C (Fd-3m), Tc on C's site, charge +1, spin 1, about Td symmetry, nucleus: Tc with 12 C at 1.84 to 2.58 Å, part of the defect and with the most spin by PBEsol on HSE06 geometries => net spin within the atom's Voronoi cell 1.442 electrons
(2×1) Si(100) with Br on every dimer atom, one each, etch step (*Si)2(*SiBr)SiBr + Br(g) → (*Si)2SiBr2 + *SiBr• (Br• breaking the Si-Si dimer bond), 1.18 nm² cell by r2SCAN+rVV10 (remark: not checked against measurements; the product isn't quite the equation's; without the halogen atom's spin-orbit coupling) => ΔE_rxn (separated reactants → product, most favourable site found) -0.43 eV
self-trapped holes (a peroxide at charge +2) in amorphous Ga-Zn oxide (Ga:Zn = 1:1), on atoms within a few Å of an O site at the top of the valence band, originally bonded to Ga at 1.85 Å, Zn at 1.92 Å, Zn at 2.04 Å, Fermi level at the conduction band minimum, against the perfect film by r2SCAN meta-GGA (remark: a learned potential made the glass; not checked against measurements, and a related check on crystals missed; one site in one model) => defect formation energy, q = +2 3.67 eV
HCOOH* → HCO* + OH* on Ru(0001) precovered with 5.9 O atoms/nm², 1.02 nm² cell by harmonic transition-state theory on RPBE//rev-vdW-DF2 (remark: the barrier may be too high, as the path starts above the reactants' lowest state; any barrier to entering the layer is left out) => base-10 logarithm of the reaction probability per incident gas molecule at 300 °C, if not blocked by the layer -12.5